DFT results

crystal	space group	system	method	remark	result
trigonal Zr₃S₄Te₂	P3m1, No. 156	4.5 GPa	vdW-DF2	-	electronic DOS in a window of about ±0.2 eV centered on the Fermi energy 0.262 states/eV per atom
trigonal In₃Pt₂	P3̄m1, No. 164	-1.5% uniaxial strain parallel to [0001]	vdW-DF-cx	-	electronic DOS in a window of about ±0.2 eV centered on the Fermi energy 0.257 states/eV per atom; E_strain 1.618 meV atom⁻¹; uniaxial stress (tension positive) -1.944 GPa
tetragonal La₄GeTeSe₂	I4/mmm, No. 139	-	HSE	-	electronic DOS in a window of about ±0.2 eV centered on the Fermi energy 0.315 states/eV per atom
Mg2Pt4B	Cmmm	at 3 GPa	HSE	-	electronic DOS in a window of about ±0.2 eV centered on the Fermi energy 0.223 states/eV per atom
tetragonal Ru₄NbGe₃	I4/mmm, No. 139	-	GGA-PBEsol	-	electronic DOS in a window of about ±0.2 eV centered on the Fermi energy 0.859 states/eV per atom
hexagonal Al₃Co	P6₃/mmc, No. 194	+1.5% uniaxial strain parallel to [0001]	HSE	-	electronic DOS in a window of about ±0.2 eV centered on the Fermi energy 0.143 states/eV per atom; E_strain 2.784 meV atom⁻¹; uniaxial stress (tension positive) 4.310 GPa
rhombohedral BiInS₂	R3̄m, No. 166	(0001) in-plane biaxial strain of +1.6%	HSE	-	electronic DOS in a window of about ±0.2 eV centered on the Fermi energy 0.124 states/eV per atom
MnP-type IrSi	Pnma	+4.5% uniaxial strain along [010]	r²SCAN	-	electronic DOS in a window of about ±0.2 eV centered on the Fermi energy 0.490 states/eV per atom; E_strain 7.792 meV atom⁻¹; uniaxial stress (tension positive) 3.067 GPa
cubic Cu₃AsS₄	P4̄3m, No. 215	(111) in-plane biaxial strain of +1%	HSE	-	electronic DOS in a window of about ±0.2 eV centered on the Fermi energy 0.106 states/eV per atom
monoclinic Ga₄InN₄Sb	Cm, No. 8	-	r²SCAN	doubtful	electronic DOS in a window of about ±0.2 eV centered on the Fermi energy 0.155 states/eV per atom
hexagonal GaNiSc	P6̄2m, No. 189	constrained to the ScPdGa lattice	GGA-PBEsol	-	electronic DOS in a window of about ±0.2 eV centered on the Fermi energy 0.780 states/eV per atom
rhombohedral InSmTeSe	R3m, No. 160	-	GGA-PBEsol	-	electronic DOS in a window of about ±0.2 eV centered on the Fermi energy 2.822 states/eV per atom; average v_F 0.753 10⁵ m/s; spin polarization near the Fermi level 83.30 %; largest local magnetic moment (spin contribution) 5.359 Bohr magnetons
orthorhombic Zn₂Pt₃Mg₃	Immm, No. 71	(001) in-plane biaxial strain of +1%	TASK	-	electronic DOS in a window of about ±0.2 eV centered on the Fermi energy 0.226 states/eV per atom
orthorhombic PtCr	Pmma, No. 51	constrained to the VPt lattice	DFT-LDA	-	electronic DOS in a window of about ±0.2 eV centered on the Fermi energy 1.031 states/eV per atom; average v_F 2.605 10⁵ m/s
tetragonal InRh₂Mn	P4/mmm, No. 123	(001) in-plane biaxial strain of -2%	r²SCAN	-	electronic DOS in a window of about ±0.2 eV centered on the Fermi energy 0.435 states/eV per atom; average v_F 4.039 10⁵ m/s; spin polarization near the Fermi level 50.11 %; largest local magnetic moment (spin contribution) 3.989 Bohr magnetons; E_strain 9.386 meV atom⁻¹; ⟨σ_∥⟩ (tension positive) -4.925 GPa
tetragonal Fe₅Ta₄Sc	P4/mmm, No. 123	-	GGA-PBEsol	-	electronic DOS in a window of about ±0.2 eV centered on the Fermi energy 0.733 states/eV per atom; spin polarization near the Fermi level 66.94 %; largest local magnetic moment (spin contribution) 1.112 Bohr magnetons; MCA energy (positive for easy-axis anisotropy) 0.037 meV atom⁻¹; magnetocrystalline anisotropy energy per unit volume (positive values favor an easy axis) 0.419 MJ/m³; orbital magnetic moment of the most magnetic element 0.022 Bohr magnetons